Calculated properties

- triclinic PtTeSe₄ [P1̄], free-standing 2D crystal, 3 monolayers: rVV10 (remark: doubtful: the gap is so narrow that the bands may be inverted) average electron effective mass 0.42 m_e
- orthorhombic SiSe (silicon monoselenide) [Cmc2₁], free-standing 2D crystal, 2 monolayers: MVS average electron effective mass 0.31 m_e
- orthorhombic Ca₂MgSbBi [Cmc2₁]: TASK average electron effective mass 0.34 m_e
- monoclinic Zn₄STeSe₂ [Pm]: GGA-PBEsol average electron effective mass 0.11 m_e
- monoclinic ordered W₀.₂Mo₀.₈S₂ [Cm], free-standing 2D crystal, 1-layer: rVV10 average electron effective mass 0.46 m_e
- MoWS2Se2 [P2/m]: LDA (remark: doubtful) average electron effective mass 0.65 m_e
- triclinic In₄Hf₃O₁₂ [P1]: MVS average electron effective mass 0.35 m_e
- rhombohedral ordered GeSe₀.₅Te₀.₅ [R3m]: vdW-DF-cx average electron effective mass 0.21 m_e